Within PBE, BaSrIn2O5 [Cc] is found to have a shortest In–X distance (X in the first shell) of 2.044 Å and a longest In bond length in the first coordination shell of 2.354 Å.
Sn₂Sb₂Te₅ [R3m] (biaxially strained by +1% in the (0001) plane) was studied in LDA, where its V/N equals 32.0 Å^3/atom.
the lithium niobium sulfide LiNbS₃ [R3c] (biaxially strained by -4.5% in the (0001) plane) was studied in PBE, where its directionally averaged hole effective mass (harmonic mean) equals 0.589 m₀, its strain energy per atom equals 23.11 meV atom⁻¹ and its avg. in-plane stress (+ = tension) equals -4.364 GPa.
Within PBEsol, Ti₃MoCN₃ [Amm2] (biaxially strained by -3% in the (001) plane) is found to have a unit cell dimension a of 2.905 Å, a unit-cell parameter b of 5.818 Å, a cell length c of 8.678 Å, a ρ_calc of 6.648 g cm⁻³, a mean NN distance of 2.039 Å and a shortest Mo–X distance (X in the first shell) of 2.076 Å.
Within r2SCAN, the barium hafnium zirconium oxide Ba₃HfZr₂O₉ [Cmm2] (with the lattice vectors of Ba₃HfTi₂O₉) is found to have a CBM effective mass of 0.47 m₀.
Within PW91, the lithium niobium bismuth oxide Li₂NbBiO₆ [R3̄] is found to have a calculated electronic band gap of 1.45 eV.
the nickel silicide Ni₂Si [P6̄2m] (with the lattice vectors of Pt₂Si) was studied in PBEsol, where its mean NN distance equals 2.445 Å and its average Ni-site bond length (first coordination sphere) equals 2.674 Å.
Within PET-MAD-S 1.6 (machine-learned potential), the yttrium scandium nitride YSc₂N₃ [P4/mmm] is found to have a formation energy from the elements of -2.08 eV per atom.
Within PBEsol, intermetallic KYAg₁₀ [P6/mmm] (+0.8% [11̄00] uniaxial strain) is found to have a density of electronic states g(E) within roughly 0.4 eV on either side of the Fermi level of 0.415 states/eV per atom, a strain energy per atom of 0.249 meV atom⁻¹ and an applied uniaxial stress (σ > 0 for tension) of 0.527 GPa.
anatase-type ZrO₂ (-2.25% axial strain along [001] at fixed cross-section) was studied in PBEsol, where its strain energy per atom equals 5.439 meV atom⁻¹ and its applied uniaxial stress (σ > 0 for tension) equals -5.063 GPa.
Within PBE, the cobalt nickel silicide CoNiSi₂ [Pmc2₁] is found to have a calculated electronic band gap of 0.00 eV.
Within PBE, GeZr3O8 [C222] is found to have a lowest zone-center optical phonon frequency (negative if imaginary) of 112.1 cm^-1.
In2GaAlO6 [R3] was studied in HSE06@PBE, where its calculated smallest direct gap equals 3.841 eV.
ordered Si₀.₅Ge₀.₅ [R3] was studied in PBEsol, where its elastic stiffness coefficient c33 equals 189.2 GPa and its elastic stiffness coefficient c44 equals 44.07 GPa.
Within PBE, ordered Mo₀.₂₅W₀.₇₅ [Ama2] is found to have a formation energy from the elements of 0.08 eV per atom.
Within RPBE, YScInN3 [P3m1] is found to have a CBM effective mass of 0.48 m₀.
Within rSCAN, the iron cobalt gallium carbide Fe₃Co₃Ga₂C [P4mm] (at 1.5 GPa) is found to have a density of electronic states g(E) within roughly 0.2 eV on either side of the Fermi level of 0.548 states/eV per atom, a DOS spin polarization near EF of -16.37 % and a max. atomic spin moment ms of 2.792 Bohr magnetons.
InB₅N₆ [P6̄2m] (at 4 GPa) was studied in rev-vdW-DF2 (remark: doubtful), where its directionally averaged hole effective mass (harmonic mean) equals 0.746 m₀.
Within AM05, GaAl2 [I4/mmm] (+0.8% uniaxial strain along [100]) (remark: doubtful: the k-mesh, or the interpolation on it, may be too coarse) is found to have a density of electronic states g(E) within roughly 0.2 eV on either side of the Fermi level of 0.353 states/eV per atom and an average Fermi velocity of 13.21 10⁵ m/s.
Hg2Mg3S4Se [R3m] was studied in PBEsol, where its V/N equals 24.4 Å^3/atom.
Within PBE, the palladium cobalt tin antimonide PdCoSn₂Sb₄ [C2/m] is found to have a total magnetic moment per atom of 0.00 μB per atom.
Pb₃Si₅C₄Ge₄ [Pm] was studied in r2SCAN, where its density of electronic states g(E) within roughly 0.4 eV on either side of the Fermi level equals 0.293 states/eV per atom.
ordered In₀.₂Ga₀.₂Al₀.₆P [Imm2] was studied in PBEsol, where its V/N equals 21.3 Å^3/atom.
Within PBE, the samarium iron cobalt boride SmFe₂Co₂B [Cmm2] is found to have a formation energy from the elements of -0.24 eV per atom.